When the Au adatom defect in free-standing monolayer WTe$_2$ (2H phase) is calculated with dielectric-dependent range-separated hybrid r2SCAN (remark: such values missed their lab check), the trap level E$_t$ − E$_v$ (+1/0) is 0.32 eV, the trap depth E$_c$ − E$_t$ (+1/0) is 1.58 eV, the Fermi-level position of the +1/0 charge-state transition, with the vacuum level as zero is -4.88 eV, the trap level E$_t$ − E$_v$ (0/-1) is 1.38 eV, the trap depth E$_c$ − E$_t$ (0/-1) is 0.52 eV and the Fermi-level position of the 0/-1 charge-state transition, with the vacuum level as zero is -3.82 eV.
When a substitutional ruthenium impurity at the titanium site in tausonite (STO) is calculated with G₀W₀@r2SCAN + r2SCAN relaxation energies (remark: less sure for a partly filled d or f shell; a charge may not be stable; the host's gap is unsure; not converged with the cell's size; not checked against measurements), the trap level E$_t$ − E$_v$ (-1/-2) is 2.56 eV.